| Compound | Space group | Functional | Remark | net magnetization [μB/atom] |
|---|---|---|---|---|
| Cu2LaO4 | C2/c, monoclinic | r2SCAN+U | the magnetic order is undecided | 0.14 |
| Be2Ni3Si | P-3m1, trigonal | r2SCAN meta-GGA | - | 0.00 |
| In2TeO6 (indium tellurate) | P312, trigonal | HSE06 hybrid DFT | - | 0.00 |
| InCdHgAgS4 | Pc, monoclinic | r2SCAN+rVV10 | - | 0.00 |
| Sr3(AsO4)2 | R-3m | r2SCAN meta-GGA | - | 0.00 |
| NbTlI6 | R3, rhombohedral | r2SCAN+rVV10 | - | 0.00 |
| SnRbSb | P63mc, hexagonal | HSE06 hybrid DFT | - | 0.00 |
| Sr3Ti3O8 | Pmmm | r2SCAN meta-GGA | the magnetic order is undecided | 0.03 |
| GaSeCl | Pnnm, orthorhombic | HSE06+D3 | - | 0.00 |
| Ru4CaB4 | P42/n, tetragonal | DFT (PBEsol) | - | 0.00 |
| HfK2Te2Cl | P63/mmc, hexagonal | r2SCAN+rVV10 | the magnetic order is undecided | 0.15 |
| SnAu2S2 | P21/c, monoclinic | r2SCAN meta-GGA | - | 0.00 |